With GW (G0W0 from PBE), we obtain for ScBiGa2O6 [R3] a computed lowest direct band-gap energy E_dir of 4.306 eV.
With PBEsol, we obtain for yttria (Y₂O₃) [P4̄2₁c] (+1.6% isotropic strain within the (110) plane) a computed lowest direct band-gap energy E_dir of 3.401 eV. Measurements on unstrained Y2O3 (Ia-3) find a band gap of 5.6 eV (approximate value).
Calculations on Al8Te2Se3S3 [Cm] (-2.25% biaxial strain in the (100) plane, other dimensions held) with PBE0@PBE yield a computed lowest direct band-gap energy E_dir of 2.234 eV.
Calculations on a sheet of In2SeS (-1% biaxial strain in its plane) with LAK yield a computed lowest direct band-gap energy E_dir of 2.515 eV.
With HSE06, we obtain for Ba₂LiScO₄ [P4/mmm] (+0.5% isotropic strain within the (001) plane) a computed lowest direct band-gap energy E_dir of 3.180 eV.
With GW (G0W0 from PBE), we obtain for In₂AlGaN₄ [P3m1] a computed lowest direct band-gap energy E_dir of 1.355 eV.
Calculations on GaAl₂As₃ [P3m1] with PBE+D3(BJ)-ATM+SOC yield a computed lowest direct band-gap energy E_dir of 1.037 eV.
Calculations on K₅AgS₃ [P6̄2m] (with the lattice vectors of K₅AgSe₃) with HSE06 yield a computed lowest direct band-gap energy E_dir of 1.930 eV.